Calculated properties

## PbSi7 [I-42m]
DFT-PBEsol results
computed band gap: 0.0 eV

## Ti3AlC2 [P63/mmc], -3% biaxial strain in the (0001) plane
DFT-r2SCAN results
volume: 12 Å³ per atom

## B2 MnPd [Pm-3m], under uniaxial strain of -1% in the [001] direction
DFT-PBEsol results
largest spin moment on one atom: 3.784 μB
energy relative to the unstrained cell: -1.205 meV/atom
uniaxial stress, positive in tension: 2.000 GPa
measured: unstrained MnPd (P4/mmm): ordered moment = 4.4 μB (for Mn, neutron diffraction)

## Cd6Se5Te [R3], under uniaxial strain of -1% in the [0001] direction
DFT (LDA) results
computed smallest direct gap: 0.464 eV

## β-brass (CuZn)
AM05 results
density of states within about 0.4 eV of the Fermi level: 0.253 states/eV per atom

## Sb2As2Se3Te3 [Pm], under uniaxial strain of +1.2% in the [100] direction
HSE06@PBE results
computed smallest direct gap: 0.626 eV

## SnGeO4 [Cmmm], -1% biaxial strain in the (001) plane
DFT-PBEsol results
lattice constant a: 6.386 Å
lattice constant b: 6.496 Å
lattice constant c: 3.082 Å
density: 6.631 g/cm³
mean distance to the nearest neighbour: 1.920 Å
shortest distance from Sn to its first shell of neighbours: 2.036 Å

## Y6ScAlN8 [C2/m], (001) in-plane biaxial strain of +0.5%
DFT-PBEsol results
volume: 13 Å³ per atom

## KLiTa2O6 [R3]
DFT-PBE results
hole mass (harmonic mean over directions): 1.629 m_e

## FePtB [Fmmm], keeping the FeCoB lattice
DFT-PBE results
density of states within about 0.2 eV of the Fermi level: 0.786 states/eV per atom
spin polarisation near the Fermi level: -32.81 %
largest spin moment on one atom: 1.631 μB

## niobium metal, (001) in-plane biaxial strain of -1.5%
PET-OMAD-S (machine-learned potential) results
energy relative to the unstrained cell: 4.198 meV/atom
mean in-plane stress, positive in tension: -2.677 GPa

## BiSbTe3, atomically thin sheet, both in-plane lattice constants changed by +1.6%
DFT (LDA) results
mean distance to the nearest neighbour: 3.015 Å
height between the outermost atoms: 7.293 Å
shortest distance from Te to its first shell of neighbours: 2.951 Å
longest distance from Te to its first shell of neighbours: 3.194 Å